DFT results

| Compound | Space group | Functional | Remark | V/N [Å³/atom] |
|---|---|---|---|---|
| DyCuOSe | #129 | PET-OMat-S (machine-learned potential) | not the ground state | 16.5 |
| NiCuAl | #107 | DFT-r2SCAN | - | 11.8 |
| ScIn3Si4O14 | #166 | rSCAN | - | 9.4 |
| Sr2NiAuAl4 | #6 | DFT-r2SCAN | - | 22.1 |
| Zr3Hf2TiGe2P | #38 | DFT-r2SCAN | - | 18.6 |
| Ba3Y4O9 | #146 | DFT-HSE06 | - | 16.9 |
| Zn4Hg4TeSSe6 | Pm | DFT-PBEsol | - | 25.7 |
| Zr3N2 | #71 | DFT-HSE06 | - | 14.5 |
| LiPoO2Br | #11 | PET-MAD-S 1.6 (machine-learned potential) | - | 18.7 |
| LaNi2SbC | Cmcm | DFT-r2SCAN | - | 17.0 |
| V6Pd3NiAg2 | #12 | DFT-PBEsol | - | 13.6 |
| HfTiMoPd | #99 | DFT-PBEsol | - | 16.4 |
| YMn3AlGa3O12 | #148 | SevenNet-0 (machine-learned potential) | not the ground state | 10.1 |
| Pd3Te3Se | #8 | HISS | - | 22.2 |
| Au7Cu2 | #189 | EAM (force field) | - | 15.4 |
| Co4Ni4CuRu5 | #6 | DFT-r2SCAN | doubtful | 12.1 |